Relaxed structures from a DFT study of Zn on Al's site at the Al core of the 30° Shockley partial in AlP (F-43m)

They can include metastable forms and reference structures, such as a clean host or a free molecule. Learned potentials proposed many of the starting structures, and made any amorphous part.

The defect in the dipole's cell (Al287P288Zn, net moment 1 μB), relaxed in r2SCAN:
576
Lattice="20.7067 -18.9869 0.9243 19.6401 18.9869 -0.847 0 0 15.4947" pbc="T T T"
P 12.067 9.078 -0.363
Al 27.747 9.882 -0.302
P 16.602 5.922 -0.199
P 23.326 5.916 -0.164
Al 18.841 6.705 -0.166
Al 25.552 6.71 -0.219
P 18.818 9.076 -0.183
P 25.524 9.075 -0.225
Al 14.319 9.86 -0.249
Al 21.056 9.864 -0.177
P 14.345 12.238 -0.229
Al 16.595 13.026 -0.156
Al 23.296 13.03 -0.174
P 21.165 2.755 -0.082
Al 23.389 3.547 -0.105
Al 16.662 3.552 -0.131
P 21.061 12.235 -0.147
P 16.656 15.4 -0.074
P 23.329 15.4 -0.102
Al 14.651 0.392 0.038
Al 21.289 0.387 0.04
Al 18.911 16.204 -0.049
P 12.478 -0.424 0.094
Al 25.957 -2.767 0.231
Al 12.521 -2.792 0.262
P 28.298 -6.71 0.373
Al 10.357 -6.029 0.449
P 30.567 -3.475 0.373
Al 30.541 -5.876 0.462
P 10.36 -3.708 0.457
P 8.105 -6.753 0.574
Al 5.915 -2.769 0.69
Al 32.852 -2.755 0.753
P 5.989 -0.394 0.842
Al 3.818 0.414 0.915
P 39.798 -0.407 1.021
P 33.096 -0.411 1.065
Al 37.584 0.395 1.074
P 4.089 2.779 1.155
Al 6.37 3.539 1.227
P 6.421 5.918 1.324
Al 33.338 3.647 1.383
P 33.369 5.999 1.44
Zn 31.114 0.64 1.489
Al 8.684 6.674 1.495
P 11.022 2.709 1.605
P 31.13 2.925 1.587
P 13.215 5.912 1.647
Al 28.889 6.763 1.603
P 28.874 9.119 1.619
Al 10.941 9.887 1.552
Al 13.258 3.535 1.719
P 26.676 5.935 1.714
Al 15.461 6.7 1.725
P 15.449 9.075 1.699
Al 24.403 9.861 1.719
P 24.398 12.226 1.748
P 17.798 2.759 1.826
P 24.511 2.755 1.838
Al 20.031 3.546 1.841
Al 26.719 3.568 1.761
P 19.967 5.915 1.779
Al 22.2 6.703 1.77
P 22.172 9.072 1.757
Al 17.694 9.861 1.751
P 17.711 12.235 1.781
Al 19.953 13.028 1.799
P 9.195 -0.577 1.911
P 20.006 15.401 1.878
Al 22.248 16.208 1.858
P 15.721 -0.398 2.017
P 22.438 -0.407 1.981
P 29.129 -0.391 1.989
Al 11.292 0.363 1.983
Al 17.939 0.393 1.978
Al 24.66 0.388 1.96
P 18.095 -16.216 2.112
Al 20.332 -15.417 2.079
P 20.334 -3.558 2.104
Al 15.842 -2.766 2.126
Al 22.567 -2.774 2.112
P 20.395 -13.043 2.159
Al 22.638 -12.255 2.171
Al 15.956 -12.221 2.211
P 15.95 -9.858 2.241
P 22.659 -9.881 2.199
Al 18.182 -9.077 2.199
Al 24.905 -9.099 2.244
P 18.157 -6.71 2.183
P 24.898 -6.723 2.219
Al 20.391 -5.927 2.17
P 13.625 -3.563 2.213
P 27.112 -3.559 2.202
Al 29.353 -2.734 2.248
Al 13.672 -5.93 2.26
Al 27.143 -5.934 2.287
P 29.409 -9.918 2.381
Al 11.471 -9.098 2.369
P 11.455 -6.741 2.4
P 31.666 -6.705 2.428
Al 9.214 -2.852 2.357
Al 6.984 -5.971 2.523
Al 33.926 -5.949 2.623
P 6.994 -3.618 2.587
P 33.974 -3.57 2.7
Al 7.252 0.382 2.744
Al 36.244 -2.786 2.79
P 2.75 -0.403 2.86
Al 0.542 0.402 2.91
P 36.424 -0.409 2.986
Al 34.224 0.424 2.997
P 7.523 2.731 3.167
P 34.402 2.786 3.291
Al 32.247 6.752 3.396
Al 9.812 3.449 3.474
Al 29.995 3.665 3.504
P 9.817 5.851 3.462
P 30.005 6.01 3.534
P 12.066 9.074 3.512
Al 12.061 6.682 3.561
P 25.526 9.084 3.647
Al 14.316 9.862 3.625
Al 27.752 9.889 3.567
P 14.338 12.243 3.646
P 14.409 2.749 3.693
P 27.826 2.784 3.709
Al 16.653 3.54 3.745
P 16.596 5.912 3.676
P 23.326 5.919 3.707
Al 18.837 6.699 3.709
Al 25.55 6.719 3.652
P 18.818 9.072 3.69
Al 21.056 9.862 3.697
P 21.066 12.235 3.727
Al 16.59 13.025 3.717
Al 23.302 13.03 3.7
Al 27.957 0.422 3.85
P 21.164 2.755 3.786
Al 23.384 3.551 3.764
P 16.642 15.401 3.799
P 23.349 15.404 3.774
Al 18.895 16.202 3.823
P 19.09 -0.405 3.909
P 25.763 -0.41 3.931
Al 14.55 0.385 3.932
Al 21.304 0.388 3.9
P 21.432 -16.211 4.012
Al 23.684 -15.417 4.022
Al 19.203 -2.772 4.03
P 12.311 -0.41 4.03
Al 16.994 -15.41 4.06
P 17.046 -13.038 4.136
P 23.752 -13.043 4.11
Al 19.282 -12.247 4.103
P 19.294 -9.875 4.133
Al 21.533 -9.09 4.133
P 21.517 -6.718 4.115
Al 17.034 -5.93 4.121
Al 23.758 -5.938 4.141
P 16.981 -3.563 4.057
P 23.706 -3.565 4.07
Al 12.492 -2.773 4.145
Al 25.946 -2.778 4.105
Al 26.005 -12.264 4.175
P 26.034 -9.884 4.194
Al 14.829 -9.086 4.188
P 14.808 -6.723 4.178
P 28.293 -6.712 4.249
P 12.603 -9.884 4.275
Al 28.285 -9.103 4.295
Al 10.319 -5.93 4.335
Al 30.539 -5.893 4.338
P 30.554 -3.489 4.251
P 8.1 -6.74 4.446
P 10.274 -3.548 4.357
Al 5.949 -2.79 4.559
Al 32.831 -2.783 4.63
P 6.151 -0.414 4.702
Al 3.921 0.398 4.787
P 33.074 -0.398 4.941
P 39.736 -0.407 4.893
Al 37.526 0.403 4.946
P 4.106 2.77 5.028
Al 6.375 3.544 5.091
P 6.424 5.921 5.194
Al 33.36 3.63 5.261
P 33.356 5.982 5.321
Al 31.085 0.643 5.421
Al 8.685 6.677 5.364
Al 10.942 9.887 5.427
P 10.982 2.676 5.499
P 31.111 2.933 5.458
P 13.203 5.893 5.524
Al 28.877 6.769 5.479
P 28.871 9.121 5.489
Al 13.242 3.51 5.599
Al 26.7 3.575 5.639
P 26.666 5.939 5.587
Al 15.453 6.69 5.598
Al 22.202 6.701 5.644
P 15.445 9.067 5.57
P 22.172 9.069 5.631
Al 17.691 9.856 5.623
Al 24.404 9.856 5.594
P 24.395 12.221 5.626
P 17.807 2.758 5.696
P 24.496 2.758 5.71
Al 20.037 3.545 5.714
P 19.97 5.914 5.652
P 17.709 12.231 5.65
Al 19.951 13.025 5.669
P 20.001 15.399 5.743
Al 22.239 16.208 5.722
P 15.758 -0.408 5.838
P 29.09 -0.401 5.844
Al 17.966 0.392 5.827
Al 24.616 0.39 5.839
P 22.408 -0.412 5.857
P 18.077 -16.213 5.987
Al 20.319 -15.414 5.955
P 20.388 -13.042 6.034
Al 22.631 -12.25 6.046
Al 20.387 -5.932 6.046
P 20.328 -3.563 5.981
Al 15.857 -2.775 5.985
Al 22.559 -2.779 5.988
Al 11.234 0.357 6.031
Al 15.949 -12.231 6.088
P 15.944 -9.867 6.119
P 22.656 -9.877 6.074
Al 18.178 -9.084 6.075
Al 24.903 -9.097 6.121
P 18.153 -6.716 6.061
P 24.897 -6.72 6.094
Al 13.685 -5.95 6.119
P 13.645 -3.585 6.053
P 27.108 -3.552 6.08
Al 29.359 -2.769 6.142
Al 11.475 -9.118 6.216
P 11.468 -6.767 6.216
Al 27.143 -5.934 6.165
P 29.41 -9.917 6.254
P 31.666 -6.706 6.306
Al 6.983 -5.988 6.405
Al 9.204 -2.9 6.397
Al 33.921 -5.937 6.498
P 6.978 -3.631 6.486
P 33.96 -3.55 6.585
Al 36.236 -2.783 6.666
P 2.74 -0.4 6.685
Al 0.532 0.404 6.747
Al 7.106 0.409 6.733
P 36.386 -0.406 6.866
Al 34.181 0.427 6.972
P 7.501 2.749 7.047
P 9.202 -0.589 7.076
P 34.387 2.789 7.186
P 9.811 5.863 7.337
Al 32.239 6.758 7.281
Al 9.803 3.468 7.363
Al 29.975 3.665 7.429
P 29.996 6.012 7.398
Al 12.06 6.685 7.436
P 12.066 9.076 7.385
Al 27.746 9.872 7.443
P 16.603 5.919 7.548
Al 25.548 6.709 7.535
P 25.522 9.074 7.523
Al 14.317 9.862 7.495
P 14.342 12.243 7.512
P 14.434 2.753 7.562
P 27.807 2.784 7.575
Al 23.386 3.547 7.649
Al 16.669 3.551 7.615
P 23.323 5.915 7.584
Al 18.843 6.702 7.582
P 18.818 9.073 7.564
Al 21.055 9.86 7.571
P 21.057 12.23 7.6
Al 16.594 13.025 7.587
Al 23.29 13.02 7.574
P 23.31 15.389 7.646
Al 27.923 0.426 7.741
P 21.164 2.753 7.666
P 16.651 15.4 7.666
Al 18.903 16.204 7.693
P 12.534 -0.45 7.845
P 19.071 -0.403 7.793
P 25.734 -0.409 7.784
Al 14.697 0.396 7.776
Al 21.291 0.385 7.786
P 21.43 -16.211 7.878
Al 16.983 -15.411 7.941
Al 23.683 -15.416 7.89
P 16.973 -3.561 7.935
P 23.702 -3.567 7.944
Al 19.197 -2.771 7.907
P 17.04 -13.04 8.014
P 23.751 -13.043 7.979
Al 26.006 -12.27 8.05
Al 19.277 -12.249 7.979
P 19.292 -9.878 8.008
Al 21.531 -9.092 8.009
P 21.515 -6.72 7.99
Al 17.028 -5.929 7.997
Al 23.755 -5.938 8.017
Al 12.561 -2.824 8.008
Al 25.938 -2.774 7.986
P 26.033 -9.889 8.069
Al 14.823 -9.086 8.066
P 14.8 -6.721 8.057
P 28.292 -6.713 8.124
P 30.559 -3.49 8.134
P 12.591 -9.87 8.152
Al 28.284 -9.104 8.17
Al 10.366 -6.08 8.191
Al 30.539 -5.891 8.215
P 10.401 -3.757 8.195
P 8.106 -6.762 8.319
Al 5.889 -2.795 8.435
Al 32.83 -2.728 8.526
P 5.929 -0.414 8.585
Al 3.772 0.425 8.67
P 39.769 -0.405 8.754
Al 37.555 0.399 8.803
P 32.975 -0.357 8.864
P 4.085 2.782 8.905
Al 6.368 3.542 8.98
P 6.42 5.919 9.075
Al 33.311 3.624 9.156
P 33.353 5.98 9.198
Al 8.682 6.679 9.245
P 11.033 2.71 9.347
P 31.083 2.922 9.323
Al 10.942 9.888 9.302
P 9.257 -0.598 9.361
P 13.217 5.914 9.394
Al 28.881 6.768 9.358
P 15.45 9.076 9.442
P 28.873 9.121 9.366
Al 13.273 3.539 9.466
Al 26.724 3.561 9.539
P 19.971 5.916 9.527
P 26.674 5.93 9.465
Al 15.464 6.702 9.471
Al 22.203 6.704 9.522
P 22.175 9.072 9.505
Al 17.695 9.862 9.497
Al 24.406 9.862 9.469
P 17.709 12.236 9.525
P 24.401 12.228 9.496
Al 19.951 13.027 9.546
P 29 -0.425 9.649
P 17.806 2.76 9.574
P 24.511 2.756 9.592
Al 20.037 3.546 9.592
P 19.998 15.4 9.621
Al 22.237 16.206 9.607
P 22.422 -0.41 9.735
Al 11.37 0.376 9.702
Al 17.961 0.394 9.727
Al 24.637 0.388 9.724
Al 20.32 -15.415 9.826
P 15.748 -0.402 9.758
P 18.081 -16.216 9.857
P 20.388 -13.043 9.907
Al 22.631 -12.255 9.92
P 22.654 -9.882 9.948
Al 18.176 -9.083 9.949
P 18.154 -6.715 9.934
Al 20.387 -5.931 9.92
P 20.33 -3.561 9.855
Al 15.861 -2.771 9.873
Al 22.561 -2.777 9.865
Al 31.055 0.649 9.927
Al 15.942 -12.232 9.965
P 15.944 -9.867 9.992
Al 24.9 -9.101 9.995
P 24.891 -6.726 9.968
Al 13.684 -5.947 10.006
Al 27.135 -5.939 10.039
P 13.649 -3.58 9.961
P 27.092 -3.566 9.954
Al 29.329 -2.748 10
P 29.409 -9.915 10.129
Al 11.476 -9.115 10.118
P 11.468 -6.763 10.143
Al 9.237 -2.904 10.051
P 31.669 -6.705 10.179
Al 6.99 -5.974 10.269
P 7.003 -3.612 10.323
Al 33.928 -5.942 10.365
P 33.981 -3.564 10.441
Al 7.242 0.38 10.402
Al 36.252 -2.783 10.536
P 2.721 -0.405 10.603
Al 0.52 0.405 10.647
P 36.453 -0.413 10.723
Al 34.24 0.374 10.8
P 7.549 2.71 10.899
P 34.39 2.759 11.048
Al 9.835 3.458 11.227
P 9.82 5.856 11.205
Al 32.242 6.755 11.158
Al 30.033 3.685 11.308
P 29.997 6.031 11.283
Al 12.065 6.686 11.31
P 12.068 9.076 11.259
Al 27.753 9.891 11.317
P 14.42 2.756 11.439
P 16.6 5.917 11.422
Al 25.556 6.716 11.408
P 18.82 9.076 11.437
P 25.529 9.083 11.397
Al 14.319 9.862 11.369
Al 21.058 9.866 11.445
P 14.341 12.241 11.386
Al 23.305 13.034 11.447
P 21.17 2.756 11.54
P 27.86 2.759 11.458
Al 16.662 3.545 11.492
Al 23.392 3.549 11.523
P 23.33 5.918 11.458
Al 18.841 6.703 11.457
P 21.068 12.239 11.473
Al 16.592 13.025 11.464
P 16.648 15.399 11.545
P 23.354 15.408 11.515
Al 27.971 0.375 11.63
Al 18.898 16.203 11.571
P 12.343 -0.415 11.729
P 19.093 -0.402 11.669
P 25.753 -0.409 11.682
Al 14.573 0.392 11.659
Al 21.309 0.389 11.664
P 21.427 -16.209 11.754
Al 16.974 -15.418 11.81
Al 23.68 -15.415 11.772
P 16.982 -3.561 11.812
P 23.702 -3.566 11.821
Al 19.204 -2.77 11.784
P 17.041 -13.043 11.886
P 23.751 -13.041 11.857
Al 26.005 -12.264 11.927
Al 19.276 -12.25 11.853
P 19.291 -9.877 11.883
P 26.036 -9.883 11.942
Al 14.83 -9.085 11.941
Al 21.53 -9.091 11.882
P 14.809 -6.721 11.934
P 21.514 -6.719 11.865
Al 17.034 -5.928 11.873
Al 23.755 -5.937 11.892
Al 12.503 -2.782 11.878
Al 25.94 -2.772 11.862
P 12.605 -9.88 12.031
Al 28.287 -9.097 12.045
P 28.3 -6.706 11.996
P 30.574 -3.465 11.99
Al 10.323 -5.935 12.062
Al 30.544 -5.871 12.084
P 10.285 -3.555 12.059
P 8.101 -6.736 12.193
Al 5.956 -2.78 12.305
Al 32.87 -2.758 12.385
P 6.167 -0.405 12.393
Al 3.929 0.396 12.506
Al 31.134 0.648 12.536
P 39.756 -0.408 12.641
Al 37.552 0.401 12.688
P 33.206 -0.43 12.769
P 4.113 2.767 12.767
Al 6.389 3.526 12.838
P 6.43 5.909 12.935
Al 33.344 3.628 13.016
P 33.366 5.986 13.072
Al 8.688 6.675 13.114
P 11.009 2.705 13.233
P 31.137 2.906 13.219
Al 28.882 6.776 13.233
P 28.871 9.129 13.241
Al 10.942 9.891 13.173
Al 13.255 3.528 13.347
P 13.213 5.907 13.27
P 26.677 5.928 13.336
Al 15.46 6.699 13.345
P 15.449 9.075 13.317
Al 24.406 9.862 13.342
P 17.805 2.761 13.446
Al 26.735 3.556 13.386
P 19.971 5.917 13.4
Al 22.204 6.704 13.393
P 22.174 9.073 13.378
Al 17.694 9.862 13.371
P 17.712 12.236 13.399
P 24.399 12.227 13.373
Al 19.954 13.03 13.417
P 24.517 2.756 13.464
Al 20.036 3.547 13.463
P 20.009 15.403 13.491
Al 22.251 16.212 13.47
P 15.738 -0.401 13.592
P 22.427 -0.407 13.62
P 29.206 -0.349 13.568
Al 17.952 0.394 13.58
Al 24.646 0.389 13.606
P 18.081 -16.213 13.729
Al 20.319 -15.413 13.7
P 20.331 -3.558 13.734
Al 15.845 -2.768 13.735
Al 22.563 -2.775 13.741
Al 11.235 0.368 13.688
P 20.391 -13.04 13.78
Al 15.951 -12.226 13.838
Al 22.633 -12.248 13.794
P 22.659 -9.874 13.821
Al 18.18 -9.079 13.825
P 18.155 -6.711 13.813
P 24.904 -6.715 13.84
Al 20.388 -5.928 13.796
P 13.631 -3.57 13.809
P 27.127 -3.54 13.821
P 15.948 -9.861 13.871
Al 24.906 -9.092 13.868
Al 13.677 -5.936 13.869
Al 27.15 -5.92 13.909
Al 29.372 -2.703 13.865
P 29.411 -9.918 14
Al 11.471 -9.098 13.967
P 11.457 -6.743 13.967
P 31.666 -6.701 14.05
Al 9.217 -2.854 14.092
Al 6.986 -5.971 14.154
Al 33.929 -5.952 14.244
P 6.992 -3.616 14.227
P 33.985 -3.582 14.325
Al 36.25 -2.783 14.416
P 2.767 -0.397 14.425
Al 7.17 0.395 14.442
P 9.255 -0.565 14.464
Al 0.553 0.402 14.497
P 36.471 -0.413 14.624
Al 34.275 0.414 14.706
P 7.51 2.744 14.792
P 34.413 2.787 14.927
Al 32.242 6.772 15.021
Al 9.809 3.457 15.106
P 9.815 5.858 15.082
P 30.008 6.01 15.146
Al 30.026 3.655 15.165
Al 12.06 6.687 15.183
P 14.429 2.756 15.312
P 27.847 2.78 15.331
P 19.064 -0.399 15.544
P 25.813 -0.4 15.542
Al 28.036 0.417 15.49
P 21.436 -16.211 15.622
Al 23.69 -15.42 15.634
Al 16.995 -15.409 15.688
P 23.756 -13.045 15.723
Al 19.285 -12.245 15.726
P 21.523 -6.715 15.737
Al 17.024 -5.921 15.745
P 16.964 -3.553 15.684
P 23.717 -3.559 15.691
Al 19.191 -2.767 15.656
P 17.052 -13.036 15.76
Al 26.012 -12.274 15.792
P 19.299 -9.873 15.755
P 26.037 -9.89 15.813
Al 14.822 -9.074 15.813
Al 21.537 -9.087 15.756
P 14.794 -6.708 15.807
Al 23.763 -5.932 15.763
P 12.589 -9.853 15.9
Al 28.288 -9.102 15.915
